Simulation summary

When a N3≡Ga• dangling bond near the SiO2/Al0.25Ga0.75N polar-face interfaces (0.6 Å into the Al0.25Ga0.75N from interface 1, the metal face, (0001), of Al0.25Ga0.75N against SiO2, total charge 0, reaction: among the atoms of Ga• + H2O, a step that breaks Ga-O and O-H and forms Al-O, Ga-H, Ga-O and Ga-O) is calculated with RPBE (remark: one path at one site in one model; may include a change elsewhere in the stack; the products have a lower arrangement; not checked against measurements), the relative energy of the final state (zero: separated neutral dangling bond and H2O gas molecule) is 0.91 eV.